compound; symmetry; case; functional; remark; substitutional energy [eV]
Ge2SbAlTe5; P3m1, No. 156; Sn at the Al position, substituted fraction x = 1/4; DFT (PBEsol); doubtful: it includes the strain energy of another functional's geometry; 0.41
NbWS2Se2; P-6m2, No. 187; Mo at the W position, substituted fraction x = 1/4; PET-OMat-S (machine-learned potential); doubtful: it includes the strain energy of another functional's geometry; -0.21
rutile MnF2; -; Fe at the Mn position, substituted fraction x = 1/8; DFT (PBE); doubtful: it includes the strain energy of another functional's geometry; 1.54
WMoS3Te; P3m1, No. 156; Bi at the Te position, substituted fraction x = 1/4; DFT (PBE); doubtful: it includes the strain energy of another functional's geometry; 1.20
ordered W0.5Mo0.5N; P6_3/mmc, No. 194; P at the N position, substituted fraction x = 1/16; DFT (PBE); doubtful: it includes the strain energy of another functional's geometry; 2.14
TiTaAl4; Amm2, No. 38; Sc at the Ta position, substituted fraction x = 1/6; DFT (r2SCAN); doubtful: it includes the strain energy of another functional's geometry; -0.64
Sc2O2Se; I4/mmm, No. 139; I at the Se position, substituted fraction x = 1/5; r²SCAN+SOC; -; 1.36
CaCdC2O6; R-3, No. 148; Ga at the C position, substituted fraction x = 1/8; SevenNet-0 (machine-learned potential); -; 2.13
A-type Y2O3; P-3m1, No. 164; La at the Y position, substituted fraction x = 1/18; DFT (PBE); -; 0.48
InGa2Al3P6; Cm, No. 8; Zn at the Ga position (site 2 of 2), substituted fraction x = 1/6; DFT (PBEsol); doubtful; 0.92
Hf2CN; R-3m, No. 166; Zr at the Hf position, substituted fraction x = 1/14; DFT (r2SCAN); -; 0.15
wurtzite CdS; P63mc; In substituting for Cd, 1 in 18; DFT (PBEsol); -; 0.78
InGaAl3As5; R3m, No. 160; Sn at the In position, substituted fraction x = 1/4; DFT (r2SCAN); -; 1.39
ordered Mg0.375Zn0.625O; Imm2, No. 44; Cd at the Mg position (site 2 of 3), substituted fraction x = 1/6; PBE+D3(BJ); -; 3.54
Pb5SnS3Se3; P1, No. 1; Cl at the S position (next to 5 Pb and 1 Sn), substituted fraction x = 1/6; SCAN; doubtful: it includes the strain energy of another functional's geometry; -0.18
TaNb2CN2; P3m1, No. 156; Zr at the Nb position (next to 3 C and 3 N), substituted fraction x = 1/8; SevenNet-0 (machine-learned potential); -; -0.55
ScGa2AlN4; P-42m, No. 111; Y at the Sc position, substituted fraction x = 1/4; WC; doubtful: it includes the strain energy of another functional's geometry; 1.09
In3AsSb2; Cm, No. 8; Te at the As position, substituted fraction x = 1/5; DFT (PBE); doubtful; -0.15
cubic SrTiO3; Pm-3m, No. 221; Ag at the Sr position, substituted fraction x = 1/8; PET-MAD-S 1.6 (machine-learned potential); -; 7.22
Laves phase CsBi2; Fd-3m; Sb substituting for Bi, 1 in 16; DFT (r2SCAN); doubtful: it includes the strain energy of another functional's geometry; 0.09
Co2NiAl; I4/mmm, No. 139; Cu at the Ni position, substituted fraction x = 1/8; PET-OMat-S (machine-learned potential); -; 0.46
ordered W0.25Mo0.75Se2; Pmm2, No. 25; Fe at the Mo position (site 2 of 3), substituted fraction x = 1/6; DFT (PBE); doubtful: it includes the strain energy of another functional's geometry; 2.32
Cs2AgYCl6; Fm-3m, No. 225; Ba at the Y position, substituted fraction x = 1/4; DFT (PBEsol); -; 2.13
ZrSnS3Se; P3m1, No. 156; Bi at the Sn position, substituted fraction x = 1/4; PET-OMat-S+D3(BJ) (machine-learned potential); -; 1.21